Simulation summary

thermal ALD of Al3Sc on Al/Sc-terminated Al3Sc(111) from Sc(Me-amd)Cp2, then AlH(CH3)2, doses: 10 Pa for 2 s then 100 Pa for 10 s, with 5 s purges, Me-amd: N,N'-dimethylacetamidinate by a mean-field microkinetic model on rev-vdW-DF2 (worse than guessing on published processes) (remark: this model missed its lab check; the model has no sink for the precursor's carbon, so any that stays limits growth; the cycles deposit an excess of the co-reactant's metal, with solid AlN favoured; the co-reactant alone keeps depositing its own metal) -> net growth per cycle (GPC) of Al at 200 °C 670 atoms/nm², net growth per cycle (GPC) of Sc at 200 °C 0.00 atoms/nm², net growth per cycle (GPC) of Al at 300 °C 81000 atoms/nm², net growth per cycle (GPC) of Sc at 300 °C 0.00 atoms/nm², net growth per cycle (GPC) of Al at 400 °C 600000 atoms/nm², net growth per cycle (GPC) of Sc at 400 °C 0.00 atoms/nm²
RhAl thermal ALD (Rh(acac)(CO)<sub>2</sub> → Al(CH<sub>3</sub>)<sub>2</sub>Cl → H<sub>2</sub>) on Al/Rh-terminated RhAl(110), doses: 10 Pa for 2 s then 100 Pa for 10 s then 100 Pa for 10 s, with 5 s purges, acac: acetylacetonate by a mean-field microkinetic model on optB88-vdW//rev-vdW-DF2 (worse than guessing on published processes) (remark: this model missed its lab check; the model has no sink for the precursor's carbon, so any that stays limits growth; saturation is unsure, as dense layers rebuild the surface; self-limited growth, with solid Al2O3 favoured) -> net growth per cycle (GPC) of Al at 400 °C 5.5 atoms/nm², net growth per cycle (GPC) of Rh at 400 °C 4.8 atoms/nm²
thermal ALD process for CoAl with Co(CH<sub>2</sub>CHCH<sub>2</sub>)(CO)<sub>3</sub> as the first precursor and Al(C<sub>2</sub>H<sub>5</sub>)<sub>3</sub> as the second reactant on Al- and Co-co-terminated CoAl(110), doses: 10 Pa for 2 s then 100 Pa for 10 s, with 5 s purges by a mean-field microkinetic model on RPBE//rev-vdW-DF2 (worse than guessing on published processes) (remark: this model missed its lab check; growth from the precursor alone may be false; the model has no sink for the precursor's carbon, so any that stays limits growth; no growth of CoAl, with solid C favoured; that may be false, as this functional puts deposition too far uphill; not yet steady) -> net growth per cycle (GPC) of Al at 300 °C 0.090 atoms/nm², net growth per cycle (GPC) of Co at 300 °C 0.00 atoms/nm²
thermal-mode ALD of Al<sub>3</sub>Ti, step 1 Ti(C<sub>6</sub>H<sub>6</sub>)<sub>2</sub>, step 2 Al(C<sub>2</sub>H<sub>5</sub>)<sub>3</sub>, on the Al-terminated Al<sub>3</sub>Ti(110) growth surface, doses: 10 Pa for 2 s then 100 Pa for 10 s, with 5 s purges by a mean-field microkinetic model on optB88-vdW//rev-vdW-DF2 (worse than guessing on published processes) (remark: this model missed its lab check; the model has no sink for the precursor's carbon, so any that stays limits growth; saturation is unsure, as dense layers rebuild the surface; no growth of Al3Ti, with solid TiC favoured; that may be false, as this functional puts deposition too far uphill) -> net growth per cycle (GPC) of Al at 400 °C 0.00 atoms/nm², net growth per cycle (GPC) of Ti at 400 °C 0.00 atoms/nm²
TiAl growth by thermal ALD from TiI4 followed by AlCl3 and finally H2 on a γ-TiAl(110) substrate with Al termination, doses: 10 Pa for 2 s then 100 Pa for 10 s then 100 Pa for 10 s, with 5 s purges by a mean-field microkinetic model on optB88-vdW//rev-vdW-DF2 (worse than guessing on published processes) (remark: this model missed its lab check; saturation is unsure, as dense layers rebuild the surface; no growth of TiAl; that may be false, as this functional puts deposition too far uphill; the outcome rests on a by-product's vapour pressure, which is very unsure) -> net growth per cycle (GPC) of Al at 200 °C -0.0052 atoms/nm², net growth per cycle (GPC) of Ti at 200 °C -0.0052 atoms/nm²
thermal ALD of RuAl on Al-terminated RuAl(100) from Ru(chd)(CO)3, then Al(CH3)2Cl, then H2, doses: 10 Pa for 2 s then 100 Pa for 10 s then 100 Pa for 10 s, with 5 s purges, chd: 1,3-cyclohexadiene by a mean-field microkinetic model on optB88-vdW//rev-vdW-DF2 (worse than guessing on published processes) (remark: this model missed its lab check; growth from the precursor alone may be false; the model has no sink for the precursor's carbon, so any that stays limits growth; self-limited growth, off the film's composition, with solid C favoured) -> net growth per cycle (GPC) of Al at 400 °C 0.69 atoms/nm², net growth per cycle (GPC) of Ru at 400 °C 0.34 atoms/nm²
thermal ALD of CuAl2 on Al-terminated θ-CuAl2(001) from Cu(acac)2, then AlH(CH3)2, doses: 10 Pa for 2 s then 100 Pa for 10 s, with 5 s purges, acac: acetylacetonate by a mean-field microkinetic model on rev-vdW-DF2 (worse than guessing on published processes) (remark: this model missed its lab check; the precursor already loosens a ligand as it lands; the model has no sink for the precursor's carbon, so any that stays limits growth; saturation is unsure, as dense layers rebuild the surface; the cycles deposit an excess of the co-reactant's metal, with solid Al2O3 favoured; the co-reactant alone keeps depositing its own metal) -> net growth per cycle (GPC) of Al at 200 °C 760 atoms/nm², net growth per cycle (GPC) of Cu at 200 °C 0.045 atoms/nm², net growth per cycle (GPC) of Al at 300 °C 18000 atoms/nm², net growth per cycle (GPC) of Cu at 300 °C 0.00 atoms/nm², net growth per cycle (GPC) of Al at 400 °C 160000 atoms/nm², net growth per cycle (GPC) of Cu at 400 °C 0.098 atoms/nm²